Calculated properties

LAK on r2SCAN geometries gives a Ga atom (bonded to 4 O at 1.83 to 1.99 Å) in a-In–Ga–Zn–O with cation ratio In:Ga:Zn = 3:1:1 (defect-free, quenched sample 7) (remark: such values missed their lab check; a learned potential made the glass) a quadrupole coupling C_Q of ⁷¹Ga of 20.8 MHz.
HSE predicts that W incorporated on the Hf sublattice complexed with Ba incorporated on the Hf sublattice in monoclinic HfO$_{2}$ (in its lowest form at each charge) (remark: its two charges lie on unlike sites or axes; not checked against measurements) has a transition level above valence band (0/-1) of 3.43 eV, a pressure coefficient of the transition level's height above the valence band (0/-1) of 20 meV/GPa and a pressure coefficient of the transition level's depth below the conduction band (0/-1) of -20 meV/GPa.
r2SCAN+rVV10//rev-vdW-DF2 gives SiF_ad on the Si termination of tetragonal WSi$_{2}$(112) already bearing Cl adatoms at an areal density of 4.8 nm⁻² (1.24 nm² cell) (remark: the same calculation in rev-vdW-DF2 missed its lab check on clean surfaces) a formation energy (against HF(g), SiH4(g) and H2(g)) of -1.61 eV.
r²SCAN predicts that an O atom (bonded to 2 In and 2 Zn; to 2 In and 1 Zn without the defect; 2.56 Å from the defect) at an O vacancy holding one H (charge -1; as H on metal; the missing O was bonded to 2 In and 2 Zn; nearest metals Zn at 1.7 Å, Zn at 2.0 Å, In at 2.1 Å, In at 2.1 Å and In at 3.1 Å) in amorphous In-Ga-Zn oxide (In:Ga:Zn = 1:1:2) (remark: not checked against measurements; a learned potential made the glass; it may ionize in a larger cell; metals trap two of the electrons, and in HSE06 such forms are almost never as stable as charge +1; without the cell's charged background, about 0.2 eV higher per unit of positive charge; with the core hole its sign may differ) has an initial-state O 1s binding-energy shift (relative to its element's mean in the defect-free film) of -0.49 eV and an initial-state O 1s binding-energy shift (relative to the same atom without the defect) of -0.33 eV.
ωB97X-D3(BJ) gives the gas-phase ligand-exchange reaction GeH$_{3}$CH$_{2}$CH$_{3}$ + Zn(C$_{2}$H$_{5}$)$_{2}$ → GeH$_{2}$(CH$_{2}$CH$_{3}$)$_{2}$ + ZnH(C$_{2}$H$_{5}$) a Ge-H distance (reacting bond in the first reactant) of 1.54 Å, a Ge-H Mayer bond order (reacting bond in the first reactant) of 0.96, a Hirshfeld charge on the Ge in the first reactant of 0.27 e, a Zn-C distance (reacting bond in the second reactant) of 1.96 Å, a Zn-C Mayer bond order (reacting bond in the second reactant) of 0.97 and a Hirshfeld charge on the Zn in the second reactant of 0.48 e.
HISS predicts that C on O's site next to interstitial Cu in alpha-quartz SiO2 (P3221) (net spin 1 μB at charge 0 and 0 μB at charge -1, in a metastable form at charge 0) (remark: this method missed its lab check) has a transition level above valence band (0/-1) of 5.20 eV and a transition level below conduction band (0/-1) of 3.77 eV.
a collision-limit estimate on r2SCAN-D4//PBE0-D3(BJ) predicts that the gas-phase reaction TiMe(OMe)3 → Ti(OMe)3 + Me (remark: not checked against measurements) has a log10 of an upper bound on the high-pressure rate constant in s⁻¹ (200 °C) of -7.6, a log10 of an upper bound on the high-pressure rate constant in s⁻¹ (300 °C) of -3.0 and a log10 of an upper bound on the high-pressure rate constant in s⁻¹ (400 °C) of 0.3.
HSE06 on r2SCAN geometries predicts that hafnium-doped Ga$_{2}$O$_{3}$ in the α (R-3c) phase (Hf on 3.12% of Ga sites, 1.3×10²¹ Hf atoms per cm³) (periodic array of neutral dopants, at the undoped r2SCAN lattice, no spin-orbit coupling) (remark: this method missed its lab check) has a Fermi level above the valence band edge of 5.902 eV, an optical effective mass of the electrons of 0.421 m_e and a unscreened plasma energy of 2.06 eV.